Calculated properties

Formula  Space group  Theory  Formation energy from the elements [eV/atom]
K2TaNbO6  R3m  PBEsol  -2.70
CaCuRuSi2 (calcium copper ruthenium silicide)  I-4m2, #119  HSE06  -0.52
ScVB4 (scandium vanadium boride)  P6/mmm, #191  LDA  -0.91
Co4HfTiSi4  Cmmm  PBEsol  -0.76